HfNiCuZn in F4̄3m by r²SCAN => electrons per atom (filled shells, Zn 3d) 9.9, band centre from the Fermi level (filled shells, Zn 3d) -7.22 eV
Mg₆BiSb in Amm2 by r2SCAN+rVV10 => nearest neighbours (Mg–Mg) 2.94 Å, nearest neighbours (Mg–Sb) 2.96 Å, nearest neighbours (Mg–Bi) 3.08 Å